DFT results

Calculations on NbTiSc₂Ge₂ [P-4m2] (-3% biaxial strain in the (001) plane) with r2SCAN yield a density of states within about 0.2 eV of the Fermi level of 0.859 states/eV per atom, an energy relative to the unstrained cell of 26.17 meV/atom and a mean in-plane stress, positive in tension of -7.365 GPa.

Calculations on Co₃Mo [P-6m2] with HSE12s yield a density of states within about 0.2 eV of the Fermi level of 0.540 states/eV per atom, a spin polarisation near the Fermi level of -14.55 % and a largest spin moment on one atom of 2.245 μB.

Calculations on InFeRh4Al2 [P4/mmm] with PBEsol (remark: not the ground state) yield a density of states within about 0.2 eV of the Fermi level of 0.576 states/eV per atom, a spin polarisation near the Fermi level of -61.19 %, a shear modulus (Hill average) of 81.04 GPa, a Young's modulus (Hill average) of 214.8 GPa, an elastic constant C11 of 326.2 GPa and an elastic constant C12 of 121.8 GPa.

Calculations on ordered Ta₀.₇₅Nb₀.₂₅C [Fmm2] with HSE06 yield a density of states within about 0.2 eV of the Fermi level of 0.649 states/eV per atom.

With r2SCAN+SOC, we obtain for Lu₄SbSe₃ [I4/mmm] a density of states within about 0.2 eV of the Fermi level of 0.423 states/eV per atom.

With LDA, we obtain for Co₄FeTa [F-43m] (on the lattice of HfFeCo4) a density of states within about 0.2 eV of the Fermi level of 1.433 states/eV per atom, a spin polarisation near the Fermi level of -57.82 % and a largest spin moment on one atom of 2.531 μB.

With HISS, we obtain for FeIr3 [P63/mmc] (on the lattice of WIr3) a density of states within about 0.2 eV of the Fermi level of 0.518 states/eV per atom, a spin polarisation near the Fermi level of -4.76 % and a largest spin moment on one atom of 3.712 μB.

Calculations on Cd6Ni [R-3] with HSE12s yield a density of states within about 0.2 eV of the Fermi level of 0.232 states/eV per atom.

Calculations on 1T-PdSe₂ with HSEsol yield a density of states within about 0.2 eV of the Fermi level of 0.286 states/eV per atom and a mean Fermi velocity of 5.736 10⁵ m/s.

With LDA, we obtain for Ga2AlP2As [I4/mmm] (on the lattice of In2AlP2As) a density of states within about 0.2 eV of the Fermi level of 0.573 states/eV per atom.

With r2SCAN, we obtain for Ni₃Si₄ [C2/m] (+2.4% biaxial strain in the (010) plane) (remark: doubtful: the k-mesh, or the interpolation on it, may be too coarse) a density of states within about 0.2 eV of the Fermi level of 0.309 states/eV per atom.

With r2SCAN, we obtain for Pd₃Fe₅Cr₂ [P2/m] (+3.38% shear strain between [001] and [010]) (remark: doubtful: the cells may be in different spin or electronic states, so their differences needn't come from the stated change) a density of states within about 0.2 eV of the Fermi level of 0.802 states/eV per atom, a spin polarisation near the Fermi level of -1.50 %, a largest spin moment on one atom of 3.193 μB and an energy relative to the unstrained cell of 142.8 meV/atom.

With MS0, we obtain for UIrGa5 [P4/mmm] a density of states within about 0.2 eV of the Fermi level of 0.499 states/eV per atom.

With LDA, we obtain for AuPt₅ [P-62m] (on the lattice of Pt5Cu) a density of states within about 0.2 eV of the Fermi level of 1.603 states/eV per atom.

Calculations on Sn₂Rh₃Ba [P6/mmm] (-3% biaxial strain in the (11-20) plane, other dimensions held) with r2SCAN yield a density of states within about 0.2 eV of the Fermi level of 0.279 states/eV per atom, an energy relative to the unstrained cell of 39.08 meV/atom and a mean in-plane stress, positive in tension of -10.70 GPa.

Calculations on TiSe [Pnma] (-1.2% biaxial strain in the (001) plane) with GAM yield a density of states within about 0.2 eV of the Fermi level of 0.510 states/eV per atom, an energy relative to the unstrained cell of 3.508 meV/atom and a mean in-plane stress, positive in tension of -2.143 GPa.

With r2SCAN, we obtain for Zn₃Pd₂ [P-3m1] (+1% biaxial strain in the (0001) plane) a density of states within about 0.2 eV of the Fermi level of 0.348 states/eV per atom, an energy relative to the unstrained cell of 1.688 meV/atom and a mean in-plane stress, positive in tension of 1.873 GPa.

Calculations on AgNiRhIr [Cmm2] with HSE12s yield a density of states within about 0.2 eV of the Fermi level of 0.432 states/eV per atom, a spin polarisation near the Fermi level of -25.84 % and a largest spin moment on one atom of 1.482 μB.

Calculations on WSnS2Se2 [R3m] (at 3 GPa) with rev-vdW-DF2 yield a density of states within about 0.2 eV of the Fermi level of 0.321 states/eV per atom.

With SCAN+rVV10, we obtain for CuNiRh₄ [P3m1] (-1.6% uniaxial strain along [0001]) a density of states within about 0.2 eV of the Fermi level of 1.185 states/eV per atom, a spin polarisation near the Fermi level of -2.84 % and a largest spin moment on one atom of 0.992 μB.

Calculations on B2 InRh (+1.5% biaxial strain in the (001) plane) with SG4 yield a density of states within about 0.2 eV of the Fermi level of 0.523 states/eV per atom, a mean Fermi velocity of 4.150 10⁵ m/s, an energy relative to the unstrained cell of 0.866 meV/atom and a mean in-plane stress, positive in tension of 1.849 GPa.

With GFN1-xTB (tight binding), we obtain for 3R-NbS₂ (at 2 GPa) a density of states within about 0.2 eV of the Fermi level of 1.343 states/eV per atom and a mean Fermi velocity of 1.242 10⁵ m/s.

Calculations on Nb₅W₄ [P-3m1] with PBEsol yield a density of states within about 0.2 eV of the Fermi level of 0.684 states/eV per atom, a shear modulus (Hill average) of 75.47 GPa, a Young's modulus (Hill average) of 204.9 GPa, an elastic constant C11 of 328.5 GPa, an elastic constant C12 of 194.1 GPa and an elastic constant C13 of 189.7 GPa.

With vdW-DF3-opt1, we obtain for Mg3VRh4 [R-3m] a density of states within about 0.2 eV of the Fermi level of 0.446 states/eV per atom.

Calculations on NiS₂ [P-3m1] with LDA (remark: doubtful: it relaxed to a cell whose proportions differ from the given one's by over 8%) yield a density of states within about 0.2 eV of the Fermi level of 0.461 states/eV per atom and a mean Fermi velocity of 4.883 10⁵ m/s.

Calculations on Sc4BiS3 [I4/mmm] (+2% uniaxial strain along [110], other dimensions held) with MS0 yield a density of states within about 0.2 eV of the Fermi level of 0.489 states/eV per atom.

With rVV10, we obtain for AgCo₂Ru₂ [I4mm] (on the lattice of Ru2Co2Cu) a density of states within about 0.2 eV of the Fermi level of 1.228 states/eV per atom, a spin polarisation near the Fermi level of 3.99 % and a largest spin moment on one atom of 0.506 μB.

Calculations on AlCo₃Mn₂ [Cmmm] with r2SCAN yield a density of states within about 0.2 eV of the Fermi level of 0.440 states/eV per atom, a spin polarisation near the Fermi level of 57.26 % and a largest spin moment on one atom of 3.033 μB.

Calculations on Mg2CoAl [P63/mmc] (on the lattice of Mg2PtAl) with LDA yield a density of states within about 0.2 eV of the Fermi level of 0.839 states/eV per atom.

With r2SCAN, we obtain for Al₄Ba [I4/mmm] a density of states within about 0.2 eV of the Fermi level of 0.256 states/eV per atom.

Calculations on Mo₃W₂Ta₄ [P-3m1] with SOGGA yield a density of states within about 0.2 eV of the Fermi level of 0.576 states/eV per atom.

Calculations on Pd₃Rh₂ [R-3m] (+1.6% uniaxial strain along [1-100]) with PBEsol yield a density of states within about 0.2 eV of the Fermi level of 1.698 states/eV per atom, an energy relative to the unstrained cell of 2.597 meV/atom and a uniaxial stress, positive in tension of 3.889 GPa.